Simulation summary

DFT (PBE) predicts that lithium niobite (P63/mmc, hexagonal) (-0.5% biaxial strain in the (0001) plane) has a lowest zone-center optical phonon frequency (negative if imaginary) of 66.12 cm-1 and a ⟨ε∞⟩ of 8.561. PET-OMat-S (machine-learned potential) predicts that La2RuTiO6 (R-3) has a lowest zone-center optical phonon frequency (negative if imaginary) of 73.06 cm-1. DFT (PBE) gives B1 hafnium carbide (-3% biaxial strain in the (001) plane, other dimensions held) a lowest zone-center optical phonon frequency (negative if imaginary) of 413.2 cm-1. DFT (PBE) predicts that HgSeTeZn (Pmm2, orthorhombic) has a lowest zone-center optical phonon frequency (negative if imaginary) of 34.28 cm-1. PET-OMAD-S (machine-learned potential) predicts that ordered ZnTe0.75Se0.25 (P-43m, cubic) has a lowest zone-center optical phonon frequency (negative if imaginary) of 53.37 cm-1. PET-OMAD-S+D3(BJ) (machine-learned potential) gives C8HfSi7 (Pm, monoclinic) a lowest zone-center optical phonon frequency (negative if imaginary) of 92.21 cm-1. GFN1-xTB (tight binding) gives boron nitride (P-6m2, hexagonal) (+1.5% uniaxial strain along [11-20]) a lowest zone-center optical phonon frequency (negative if imaginary) of 11.27 cm-1. DFT (r2SCAN) predicts that potassium tungstate (C2/m, monoclinic) has a lowest zone-center optical phonon frequency (negative if imaginary) of 36.56 cm-1.